Computed values

According to DFT (r2SCAN), the perfect 0° (screw) dislocation in AlSb in F-43m, No. 216 (Burgers vector 1/2⟨110⟩, line along ⟨110⟩, core structure: shuffle set, in the middle of a six-membered ring, dipole array with cores 21 Å apart) (remark: not checked against measurements) has a smallest Al-Sb bond distance in the core region of 2.61 Å and a largest Al–Sb bond distance in the core region of 2.88 Å.